First-principles data

## *Rh(CH2CHCH2)3 → *Rh(CH2CHCH2)2(CH2CHCH) + *H on Rh(111) predosed with hydrogen to 5.1 atoms nm⁻², 1.57 nm² cell
optB88-vdW//rev-vdW-DF2 results
remark: the same calculation in rev-vdW-DF2 missed its lab check on clean surfaces' barriers; the barrier may be far too high, as the path may not begin at the reactant's lowest pose; the barrier may be too low, as DFT didn't follow the whole path
activation barrier from the adsorbed reactant: 1.00 eV
energy of the transition state less that on the clean surface, both relative to the gas: -0.12 eV

## dissociation of adsorbed Al(N(CH3)2)2Cl into adsorbed Al(N(CH3)2)Cl and N(CH3)2 on Al-terminated Ni2Al3(10-11)
optB88-vdW//rev-vdW-DF2 results
remark: the same calculation in rev-vdW-DF2 missed its lab check
activation barrier from the adsorbed reactant: 0.98 eV
energy of the transition state relative to the gas-phase reactant: -2.51 eV

## IrCl3* → IrCl2* + Cl* on Ir(111) already carrying 7.8 × 10¹⁴ CH3/cm², 1.03 nm² cell
rev-vdW-DF2 results
remark: this method missed its lab check on clean surfaces' barriers
activation barrier from the adsorbed reactant: 0.72 eV
energy of the transition state relative to the gas-phase reactant: -1.63 eV
energy of the transition state less that on the clean surface, both relative to the gas: 2.71 eV

## CHNH* → HCN* + H* on Al/Cu-terminated η2-CuAl(001) (axes b < c < a)
RPBE//rev-vdW-DF2 results
activation barrier from the adsorbed reactant: 1.78 eV

## reaction Hf(CH3O)(MeCp)2(NH3)* → Hf(CH3OH)(MeCp)2(NH2)* on Hf/N-terminated HfN(100)
optB88-vdW//rev-vdW-DF2 results
remark: the same calculation in rev-vdW-DF2 missed its lab check; the path's real top is probably higher; only an estimate, as no saddle converged
activation barrier from the adsorbed reactant: 1.03 eV

## surface reaction Ru(acac)2(CO)2* -> Ru(acac)(CO)2* + acac* on the (0001) surface of Ru precovered with 3.8 NH per nm², 1.59 nm² cell, acac: acetylacetonate
r2SCAN+rVV10//rev-vdW-DF2 results
remark: the same calculation in rev-vdW-DF2 missed its lab check on clean surfaces' barriers; DFT didn't follow the whole path
activation barrier from the adsorbed reactant: 0.78 eV

## the reaction AlCpI2* → AlI2* + (Cp)* on Al-terminated D023-ZrAl3(110)
optB88-vdW//rev-vdW-DF2 results
remark: the same calculation in rev-vdW-DF2 missed its lab check
activation barrier from the adsorbed reactant: 0.40 eV
energy of the transition state relative to the gas-phase reactant: -2.08 eV

## reaction Ni(CO)4* → Ni(CO)3* + CO* on Ni-terminated δ-Ni2Si(100) (axes b < a < c) precovered with 2.9 N(CH3)2 per nm², 1.05 nm² cell
optB88-vdW//rev-vdW-DF2 results
remark: the same calculation in rev-vdW-DF2 missed its lab check on clean surfaces' barriers; the layer rearranges into a higher form than its reference, and a lower one may exist; an adsorbed state may be short-lived; it may split as it lands; the saddle is mainly another motion than the bond's breaking
activation barrier from the adsorbed reactant: 0.00 eV

## dissociation of SiHCl3* into SiHCl2* and Cl* on the Si-terminated TaSi2(10-12) surface precovered with 11.8 Si atoms/nm², 1.53 nm² cell
RPBE//rev-vdW-DF2 results
remark: the reactant is unbound in this method, so this means little
activation barrier from the adsorbed reactant: 0.98 eV

## elementary step CH3CHNCH3* → CH3CNCH3* + H* at the Co/Si-terminated (110) surface of CoSi2
optB88-vdW//rev-vdW-DF2 results
remark: the same calculation in rev-vdW-DF2 missed its lab check
activation barrier from the adsorbed reactant: 0.38 eV
energy of the transition state relative to the gas-phase reactant: -1.36 eV

## reaction Ni(cyclo[CCHCHCHCH])* → Ni* + cyclo[CCHCHCHCH]* on Ni/Si-terminated NiSi(010) (axes b < a < c)
r2SCAN+rVV10//rev-vdW-DF2 results
remark: the same calculation in rev-vdW-DF2 missed its lab check; the saddle has no imaginary mode on a rigid slab
activation barrier from the adsorbed reactant: 0.50 eV

## the reaction CH3OH* → CH3* + OH* on Mo(321) precovered with 6.3 Br per nm², 1.11 nm² cell
optB88-vdW//rev-vdW-DF2 results
remark: the same calculation in rev-vdW-DF2 missed its lab check on clean surfaces' barriers; a structure isn't fully relaxed; the layer rearranges into a higher form than its reference, and a lower one may exist; a lower path, on which other bonds change too, may exist
activation barrier from the adsorbed reactant: 0.98 eV
reverse activation barrier from the separately adsorbed products: 2.38 eV
energy of the transition state less that on the clean surface, both relative to the gas: 0.49 eV

## ring opening of adsorbed cyclo[CCHCHCHCH] to adsorbed CHCHCHCCH on Al-terminated NiAl(100)
optB88-vdW//rev-vdW-DF2 results
remark: the same calculation in rev-vdW-DF2 missed its lab check
activation barrier from the adsorbed reactant: 1.41 eV

## the reaction SiH2I2* → SiHI2* + H* on Si-terminated tetragonal WSi2(112) precovered with 14.5 Si per nm², 1.24 nm² cell
r2SCAN+rVV10//rev-vdW-DF2 results
remark: the same calculation in rev-vdW-DF2 missed its lab check on clean surfaces' barriers; the surface itself rearranges; the layer rearranges into a lower form than its reference; an adsorbed state may be short-lived; the search may have missed a lower arrangement of the layer
activation barrier from the adsorbed reactant: 0.36 eV

## the reaction CNH2* → NH2* + C* on Al/Ru-terminated RuAl(110)
r2SCAN+rVV10//rev-vdW-DF2 results
remark: the same calculation in rev-vdW-DF2 missed its lab check; the slab's lower magnetic state isn't used
activation barrier from the adsorbed reactant: 1.29 eV

## reaction Al(hfac)I* → AlI* + hfac* on Al/Cu-terminated θ-CuAl2(101), hfac: hexafluoroacetylacetonate
rev-vdW-DF2 results
remark: this method missed its lab check; the surface itself rearranges
activation barrier from the adsorbed reactant: 1.39 eV

## SiH3CH3* dissociation to SiH2CH3* + H* on the Co/Si termination of CoSi(100), EtCp-precovered at 1.9 nm⁻², 1.56 nm² cell
rev-vdW-DF2 results
remark: this method missed its lab check on clean surfaces' barriers; it may split as it lands
activation barrier from the adsorbed reactant: 0.15 eV

## reaction Mo((CH3)3CN)2(N(CH3)2)* → Mo((CH3)3CN)2* + N(CH3)2* on Mo/Si-terminated tetragonal MoSi2(110)
r2SCAN+rVV10//rev-vdW-DF2 results
remark: the same calculation in rev-vdW-DF2 missed its lab check
activation barrier from the adsorbed reactant: 0.54 eV

## elementary step HCHO* → HCO* + H* at the Si/Ti-terminated (0001) surface of Ti5Si3
optB88-vdW//rev-vdW-DF2 results
remark: the same calculation in rev-vdW-DF2 missed its lab check; the program warned about an electronic state
activation barrier from the adsorbed reactant: 0.86 eV
energy of the transition state relative to the gas-phase reactant: -2.29 eV

## the reaction Ti(CH3)Cl3* → TiCl3* + CH3* on Al-terminated γ-TiAl(110) precovered with 8.8 H per nm², 1.37 nm² cell
RPBE//rev-vdW-DF2 results
activation barrier from the adsorbed reactant: 0.75 eV
energy of the transition state relative to the gas-phase reactant: -0.61 eV
energy of the transition state less that on the clean surface, both relative to the gas: -0.13 eV